First-principles data

## gas-phase ion-pair formation e⁻ + SnH3(OSiMe3) → SnH2(OSiMe3)⁺ (rearranged) + H⁻ + e⁻
CCSD(T)//ωB97X-D3(BJ) results
remark: not checked against measurements
thermochemical threshold energy at 0 K: 8.89 eV

## gas-phase dissociative ionization e⁻ + Y(NEtMe)2(OH) → Y(NEtMe)(OH) + NEtMe⁺ (rearranged) + 2 e⁻
PBE0-D3(BJ)//ωB97X-D3(BJ) results
remark: not checked against measurements
thermochemical threshold energy at 0 K: 8.60 eV